{"formula": "monoclinic C3H8NNaO6S", "sg": "#14", "xc": "r2SCAN+rVV10", "magnitude of the N quadrupole coupling constant [MHz]": 1.45, "highest zero-field quadrupole resonance frequency of the N nuclei [MHz]": 1.26, "principal EFG component Vzz at the S site [×10²¹ V/m²]": -1.74, "EFG asymmetry parameter η at the S site": 0.26, "magnitude of the S quadrupole coupling constant [MHz]": 2.93, "highest zero-field quadrupole resonance frequency of the S nuclei [MHz]": 1.48}
{"formula": "hexagonal MgCu2Ga", "sg": "#194", "xc": "r2SCAN", "magnitude of the Cu quadrupole coupling constant [MHz]": 5.96, "highest zero-field quadrupole resonance frequency of the Cu nuclei [MHz]": 2.98, "principal EFG component Vzz at the Ga site [×10²¹ V/m²]": 13.0, "EFG asymmetry parameter η at the Ga site": 0.00, "magnitude of the Ga quadrupole coupling constant [MHz]": 53.6, "highest zero-field quadrupole resonance frequency of the Ga nuclei [MHz]": 26.8}
{"formula": "MgMoB4", "sg": "P6/mmm", "xc": "r2SCAN", "magnitude of the Mo quadrupole coupling constant [MHz]": 0.587, "highest zero-field quadrupole resonance frequency of the Mo nuclei [MHz]": 0.176, "principal EFG component Vzz at the B site [×10²¹ V/m²]": 0.70, "EFG asymmetry parameter η at the B site": 0.00, "magnitude of the B quadrupole coupling constant [MHz]": 0.690, "highest zero-field quadrupole resonance frequency of the B nuclei [MHz]": 0.345}
{"formula": "trigonal KPbScCl6", "sg": "#163", "xc": "r2SCAN+rVV10", "magnitude of the Cl quadrupole coupling constant [MHz]": 10.9, "highest zero-field quadrupole resonance frequency of the Cl nuclei [MHz]": 5.65}